Task: estimate the DFT-HSE06 result for a defect pair of a substitutional Mg impurity at the Sc site and a substitutional N impurity at the O site in cubic scandium(III) oxide [Ia-3] (in its lowest form at each charge) (remark: not checked against measurements).
Answer: V_rel (q = +1, E_F = VBM) 1.5 Å3 and relaxation volume in charge state +1 with the Fermi level at the conduction band minimum 2.8 Å3